Calculated properties

DFT (r2SCAN) predicts that AgCo₄Nb in F4̄3m (remark: doubtful) has a formation enthalpy of 0.1 eV per atom. DFT (r2SCAN) predicts that ScInGaCrO6 in R3 has a formation enthalpy of -2.5 eV per atom. DFT-PBEsol gives Pt10CuAg in Cm a formation enthalpy of 0.0 eV per atom. DFT (r2SCAN) gives Cu₃BiY₂O₆ in C2/m a formation enthalpy of -2.1 eV per atom. DFT-PBEsol predicts that Cu₆Sc₂Ge in C2/m has a formation enthalpy of -0.3 eV per atom. hybrid DFT (HSE06) gives Zr3AuC in Cmcm (remark: doubtful: it includes the strain energy of another functional's geometry) a formation enthalpy of -0.8 eV per atom. vdW-DF-C09 predicts that a freestanding sheet of Ge₂AlTaO₆ in R3 (1 layer) (remark: doubtful: it includes the strain energy of another functional's geometry) has a formation enthalpy of -2.3 eV per atom. SevenNet-0 (machine-learned potential) predicts that TiLiNaF₆ in P312 has a formation enthalpy of -3.2 eV per atom. DFT-PBEsol gives ordered Y₂Ni₄Al₀.₅Ga₀.₅Ge₃ in I4̄2m a formation enthalpy of -0.8 eV per atom. rSCAN predicts that SnSi₂Ge₃ in Pm (remark: doubtful: it includes the strain energy of another functional's geometry) has a formation enthalpy of 0.1 eV per atom. r2SCAN+SOC predicts that CuPt₂SrSi₂ in P3̄m1 (remark: doubtful: it includes the strain energy of another functional's geometry) has a formation enthalpy of -0.8 eV per atom. AM05 gives CdTiN2 in Pna21 (remark: doubtful: it includes the strain energy of another functional's geometry) a formation enthalpy of -0.7 eV per atom.